First-principles data

| compound | space group | system | functional | remark | result | experimental value |
|---|---|---|---|---|---|---|
| Hg3CdS4 | P-43m | - | DFT (PBEsol) | doubtful: two programs disagree under PBEsol | formation energy -0.28 eV/atom | - |
| tetragonal Ti3Cu4 | I4/mmm, No. 139 | (001) plane strained biaxially by +1.2% | r2SCAN meta-GGA | - | unit cell dimension a 3.154 angstrom; cell length c 19.61 angstrom; density 6.775 g cm⁻³; average nearest-neighbor distance 2.593 angstrom; d_min(Ti–first shell) 2.622 angstrom; maximum first-shell bond length around titanium 3.154 angstrom | unstrained Ti3Cu4 (Ti3Cu4 type, I4/mmm): a = 3.126 Å |
| B2PAs | I-42d | +1.6% uniaxial strain along [001], other dimensions held | DD-RSH-CAM | - | calculated energy band gap 1.83 eV | - |
| triclinic Sc4Ta2O11 | P-1, No. 2 | - | r2SCAN meta-GGA | - | CBM effective mass 2.49 m₀ | - |